Computed values

## thiospinel CuIr2S4 (Fd-3m)
r²SCAN results
shear modulus: 50.5 GPa
Young's modulus: 133 GPa
Poisson ratio: 0.32
density: 8.00 g/cm³
hydrostatic bulk modulus: 125 GPa
universal anisotropy index: 0.00
measured: density = 7.84 g/cm³ (cuproiridisite)

## monoclinic As2CoNiTi4 (No. 6)
r²SCAN results
shear modulus: 80.8 GPa
Young's modulus: 206 GPa
Poisson ratio: 0.28
density: 6.43 g/cm³
hydrostatic bulk modulus: 151 GPa
universal anisotropy index: 0.70

## orthorhombic K2Se5 (No. 19)
r²SCAN+rVV10 results
shear modulus: 8.7 GPa
Young's modulus: 22.4 GPa
Poisson ratio: 0.29
density: 3.87 g/cm³
hydrostatic bulk modulus: 17.6 GPa
universal anisotropy index: 0.11

## CaFeNiP2 (I-4m2)
r²SCAN results
shear modulus: 61.8 GPa
Young's modulus: 142 GPa
Poisson ratio: 0.15
density: 4.85 g/cm³
hydrostatic bulk modulus: 54.5 GPa
universal anisotropy index: 2.1

## tetragonal AlGa2Zr (No. 119)
r²SCAN results
shear modulus: 84.9 GPa
Young's modulus: 203 GPa
Poisson ratio: 0.19
density: 6.20 g/cm³
hydrostatic bulk modulus: 110 GPa
universal anisotropy index: 0.62

## tetragonal Pt6SbTi (No. 123)
r²SCAN results
shear modulus: 49.6 GPa
Young's modulus: 139 GPa
Poisson ratio: 0.40
density: 17.5 g/cm³
hydrostatic bulk modulus: 222 GPa
universal anisotropy index: 0.60

## tetragonal Ga2Nb2Sc (No. 127)
r²SCAN results
shear modulus: 90.7 GPa
Young's modulus: 224 GPa
Poisson ratio: 0.23
density: 6.98 g/cm³
hydrostatic bulk modulus: 140 GPa
universal anisotropy index: 0.38

## orthorhombic Mn (No. 63)
r²SCAN results
shear modulus: 41.1 GPa
Young's modulus: 103 GPa
Poisson ratio: 0.26
density: 6.10 g/cm³
hydrostatic bulk modulus: 71.2 GPa
universal anisotropy index: 2.5
measured: Mn (A12, I-43m): Poisson's ratio = 0.236; Mn (I-43m): density = 7.3 g/cm³ (near STP); Mn (cubic, I-43m): bulk modulus = 125 GPa (293 K, adiabatic); Mn (α, I-43m): shear modulus = 79.5 GPa, Young's modulus = 198 GPa (298 K)

## tetragonal Ag3Mg4 (No. 139)
r²SCAN results
shear modulus: 30.9 GPa
Young's modulus: 79.8 GPa
Poisson ratio: 0.29
density: 5.36 g/cm³
hydrostatic bulk modulus: 62.8 GPa
universal anisotropy index: 3.0

## tetragonal MgZr3 (No. 123)
r²SCAN results
shear modulus: 36.9 GPa
Young's modulus: 95.1 GPa
Poisson ratio: 0.29
density: 5.34 g/cm³
hydrostatic bulk modulus: 74.6 GPa
universal anisotropy index: 1.6

## rhombohedral CuGaLaNi (No. 160)
r²SCAN results
shear modulus: 32.8 GPa
Young's modulus: 87.3 GPa
Poisson ratio: 0.33
density: 7.26 g/cm³
hydrostatic bulk modulus: 85.0 GPa
universal anisotropy index: 0.77

## orthorhombic Mg5Ni2Y (No. 71)
r²SCAN results
shear modulus: 26.0 GPa
Young's modulus: 68.1 GPa
Poisson ratio: 0.31
density: 3.45 g/cm³
hydrostatic bulk modulus: 59.6 GPa
universal anisotropy index: 1.7

## tetragonal Al5HfSc4 (No. 123)
r²SCAN results
shear modulus: 52.8 GPa
Young's modulus: 132 GPa
Poisson ratio: 0.25
density: 4.27 g/cm³
hydrostatic bulk modulus: 88.0 GPa
universal anisotropy index: 1.6

## triclinic CuNi2O6Te (No. 1)
r²SCAN+U results
shear modulus: 66.7 GPa
Young's modulus: 177 GPa
Poisson ratio: 0.33
density: 6.37 g/cm³
hydrostatic bulk modulus: 166 GPa
universal anisotropy index: 0.46

## monoclinic MgMnO12P3Ti (No. 9)
r²SCAN+U results
shear modulus: 47.5 GPa
Young's modulus: 127 GPa
Poisson ratio: 0.34
density: 3.17 g/cm³
hydrostatic bulk modulus: 131 GPa
universal anisotropy index: 0.86

## Sc10Ga3Ge3 (P-62m)
r²SCAN results
shear modulus: 66.3 GPa
Young's modulus: 157 GPa
Poisson ratio: 0.18
density: 4.42 g/cm³
hydrostatic bulk modulus: 81.9 GPa
universal anisotropy index: 0.13

## Ag2Te2Se (C2/m)
r²SCAN+rVV10 results
shear modulus: 6.8 GPa
Young's modulus: 19.7 GPa
Poisson ratio: 0.45
density: 7.07 g/cm³
hydrostatic bulk modulus: 58.1 GPa
universal anisotropy index: 2.1

## tetragonal AgPt4Si3Sr2 (No. 115)
r²SCAN results
shear modulus: 24.1 GPa
Young's modulus: 68.0 GPa
Poisson ratio: 0.41
density: 9.97 g/cm³
hydrostatic bulk modulus: 122 GPa
universal anisotropy index: 0.67

## orthorhombic Cs3O3Ru (No. 63)
r²SCAN+rVV10 results
shear modulus: 11.7 GPa
Young's modulus: 31.2 GPa
Poisson ratio: 0.34
density: 5.19 g/cm³
hydrostatic bulk modulus: 31.6 GPa
universal anisotropy index: 1.0

## monoclinic AuCuF6 (No. 14)
r²SCAN results
shear modulus: 23.7 GPa
Young's modulus: 55.4 GPa
Poisson ratio: 0.17
density: 5.78 g/cm³
hydrostatic bulk modulus: 26.5 GPa
universal anisotropy index: 3.8

## cubic AgGaMgPd (No. 216)
r²SCAN results
shear modulus: 32.8 GPa
Young's modulus: 89.6 GPa
Poisson ratio: 0.36
density: 8.09 g/cm³
hydrostatic bulk modulus: 110 GPa
universal anisotropy index: 3.3

## orthorhombic BiCTi3 (No. 63)
r²SCAN results
shear modulus: 56.4 GPa
Young's modulus: 146 GPa
Poisson ratio: 0.30
density: 7.49 g/cm³
hydrostatic bulk modulus: 110 GPa
universal anisotropy index: 2.1

## ScCo6Ge4 (P-6m2)
r²SCAN results
shear modulus: 75.7 GPa
Young's modulus: 196 GPa
Poisson ratio: 0.29
density: 8.06 g/cm³
hydrostatic bulk modulus: 155 GPa
universal anisotropy index: 0.14

## orthorhombic MnNbV (No. 74)
r²SCAN results
shear modulus: 84.9 GPa
Young's modulus: 217 GPa
Poisson ratio: 0.28
density: 7.59 g/cm³
hydrostatic bulk modulus: 162 GPa
universal anisotropy index: 0.14

## alpha-ClNZr (No. 59)
r²SCAN+rVV10 results
shear modulus: 32.8 GPa
Young's modulus: 79.1 GPa
Poisson ratio: 0.20
density: 3.96 g/cm³
hydrostatic bulk modulus: 26.6 GPa
universal anisotropy index: 6.2

## hexagonal BaScZn4 (No. 191)
r²SCAN results
shear modulus: 23.0 GPa
Young's modulus: 60.5 GPa
Poisson ratio: 0.31
density: 5.51 g/cm³
hydrostatic bulk modulus: 53.2 GPa
universal anisotropy index: 4.6

## trigonal F6SnTl2 (No. 164)
r²SCAN results
shear modulus: 11.7 GPa
Young's modulus: 31.3 GPa
Poisson ratio: 0.34
density: 7.02 g/cm³
hydrostatic bulk modulus: 32.7 GPa
universal anisotropy index: 0.23

## triclinic Bi2O7Se (No. 1)
r²SCAN results
shear modulus: 25.8 GPa
Young's modulus: 65.7 GPa
Poisson ratio: 0.28
density: 6.94 g/cm³
hydrostatic bulk modulus: 47.9 GPa
universal anisotropy index: 0.57

## tetragonal AuCuTiZr (No. 99)
r²SCAN results
shear modulus: 58.8 GPa
Young's modulus: 154 GPa
Poisson ratio: 0.31
density: 9.72 g/cm³
hydrostatic bulk modulus: 133 GPa
universal anisotropy index: 0.58

## tetragonal CaMn2O5S2Sr3 (No. 119)
r²SCAN results
shear modulus: 33.8 GPa
Young's modulus: 90.5 GPa
Poisson ratio: 0.34
density: 4.30 g/cm³
hydrostatic bulk modulus: 91.7 GPa
universal anisotropy index: 3.4

## cubic CoCuHfIn (No. 216)
r²SCAN results
shear modulus: 72.5 GPa
Young's modulus: 185 GPa
Poisson ratio: 0.28
density: 11 g/cm³
hydrostatic bulk modulus: 138 GPa
universal anisotropy index: 0.57

## Ba3Ag4As4 (Immm)
r²SCAN+rVV10 results
shear modulus: 29.6 GPa
Young's modulus: 76.4 GPa
Poisson ratio: 0.29
density: 7.07 g/cm³
hydrostatic bulk modulus: 60.8 GPa
universal anisotropy index: 0.45